Computed values

With r2SCAN on r2SCAN+rVV10 geometries, we obtain for a surface P atom (bonded to H and 3 In; 0.3 Å below the adsorbate-free surface's top heavy atom) beside the adsorbed product of the step N2H4 → NHNH2* + H* (N2H4 dissociates at a bond to H) on bare InP(110) (coverage 0.68 per nm²) (remark: the product may have lower forms) a P Bader charge (ground state) of -0.17 e and a QTAIM charge of P in the presence of the core hole, including the hole's charge of -0.50 e.